Computed values

Formula & System & Method & Remark & Result \\
\hline
bare bixbyite Y2O3(111) & surface Y atom (bonded to 5 O, and to O of the adsorbate; 0.8 Å below the adsorbate-free surface's top heavy atom; one of 2 alike) beside reacted MeOH (split into CH3O (on Y) and H (on O)), coverage 0.52 per nm² & r²SCAN ΔSCF on r²SCAN+rVV10 geometries & its lab check passed, but had no case like this; its calibration, in a metal, may not carry over; other products may be lower; less sure for a transition metal in a compound & E$_B$(Y 3d5/2) (adsorbate-free surface E$_{vac}$ = 0, calibrated to one experimental line) 161.05 eV \\
InP (space group F-43m) doped with Al to 1.2×10²¹ cm⁻³ (6.25% substitution of In) & regular array of uncharged dopant atoms, r2SCAN+rVV10-optimized cell of the undoped host, spin-orbit effects omitted & r²SCAN & not checked against measurements & number of free carriers per dopant atom in the host bands 0.00 \\